Simulation summary

AlCoLa2O6 in R-3 was studied in r²SCAN+rVV10, where its electron effective mass m* equals 1.28 m_e.

Within r²SCAN+D3(BJ)-ATM, Ga2In3P5 in Imm2 is found to have an electron effective mass m* of 0.10 m_e.

Within r²SCAN+rVV10, S3SeZr2 in C2/m (remark: doubtful) is found to have an electron effective mass m* of 0.49 m_e.

Ca3Ga4P8Sr3 in C2 was studied in DFT-PBEsol, where its electron effective mass m* equals 0.39 m_e.

A 2D sheet of HfSe4Te in C2/m (1L) was studied in r²SCAN+D3(BJ) (remark: doubtful), where its electron effective mass m* equals 0.17 m_e.

GeMgO3Sn in Cm was studied in DFT (LDA), where its electron effective mass m* equals 0.59 m_e.

Within vdW-DF-C09, MoO6W in P-1 (remark: doubtful) is found to have an electron effective mass m* of 0.68 m_e.

Within DFT (LDA), PbSeTeZn in P3m1 is found to have an electron effective mass m* of 0.27 m_e.